Simulation summary

optB88-vdW//rev-vdW-DF2 gives SiH3 on the Ni-terminated (100) surface of δ-Ni2Si (axes b < a < c) bearing 7.6 CH3 species per nm² (in-plane cell area 1.05 nm²) (remark: the same calculation in rev-vdW-DF2 missed its lab check on clean surfaces; the search may have missed a lower arrangement of the layer) a formation energy relative to SiH4(g) and H2(g) of -0.10 eV and a shift in adsorption energy vs. the clean surface (positive if weaker) of 1.54 eV. r²SCAN+rVV10//rev-vdW-DF2 predicts that atomic C on AlCl-precovered (6.6 nm⁻²) Al/Co-terminated CoAl(110) (in-plane cell area 0.91 nm²) (remark: the same calculation in rev-vdW-DF2 missed its lab check on clean surfaces; the slab's lower magnetic state isn't used) has a formation energy relative to CH4(g) and H2(g) of 1.81 eV and a shift in adsorption energy vs. the clean surface (positive if weaker) of 0.31 eV.